compound  space group  case  functional  remark  conduction-band effective mass [mₑ]
TlInMnSnI6  R3  -  DFT (PBEsol)  -  0.68
Sr12Si3GeO4  Pm  +3% uniaxial strain along [001]  DFT (PBEsol)  -  0.16
rhombohedral NbLiCl₆  R3̄, rhombohedral  -  DFT (PBEsol)  -  1.50
C4H8N2S2  C2/c  -  r2SCAN+rVV10  -  1.00
trigonal MnLaSbO₆  P312, trigonal  -  DFT (PBEsol)  -  1.12
titanite-type CaGe₂O₅  C2/c, monoclinic  -  DFT (PBEsol)  -  0.34
triclinic C₄H₆N₄O₃S₂  P1̄, triclinic  -  HSE06+D3(BJ)  -  2.73
monoclinic Sn₃Ti₂S₅Se₅  Cm, monoclinic  -  TASK  -  1.07
cubic IrHfLiGe  F4̄3m, cubic  -  hybrid DFT (HSE06)  -  0.82
tetragonal CdPb₄S₅  I4, tetragonal  -  hybrid DFT (HSE06)  -  0.23
C4H10Br2CuN10  P-1  -  r2SCAN+D3(BJ)  doubtful  6.28
monoclinic Sb₈Se₅STe₆  Cm, monoclinic  uniaxial strain ε = -1.5% along [100]  r2SCAN+D3(BJ)  -  0.12
CaAg2SnSe4  I-42m  -  EV93  -  0.23
monoclinic TaLaSrBaO₆  Cm, monoclinic  uniaxial strain ε = -1.5% along [001]  DFT (PBEsol)  -  0.84
orthorhombic SnPbS₂  Amm2, orthorhombic  -  rSCAN  -  0.22
orthorhombic CuNCO  Cmcm, orthorhombic  -  rVV10  -  0.60
monoclinic C₈H₈I₄  P2₁/c, monoclinic  cell parameters taken from C₈H₈Br₄  r2SCAN+D3(BJ)  -  1.34
trigonal ZrCaSeO₆  P312, trigonal  -0.8% (112̄0) biaxial strain  DFT (r2SCAN)  -  0.57
orthorhombic HfSiO₄  Cmmm, orthorhombic  -  mBJ  -  0.61
monoclinic C₂H₁₂Al₂N₂  P2₁/c, monoclinic  -  MVS  -  0.97
tetragonal Sr₃AsClBr₂  P4/mmm, tetragonal  +1% equibiaxial strain in (001), other strain components zero  hybrid DFT (HSE06)  -  0.41
rhombohedral HgP₂  R3m, rhombohedral  -  rev-vdW-DF2  doubtful  0.13
tetragonal MoK₂OCl₅  I4mm, tetragonal  -  DFT (PBEsol)  doubtful  1.61
α-SnSe  -  [100], [010] shear strain component = +1.2%  rev-vdW-DF2  -  0.15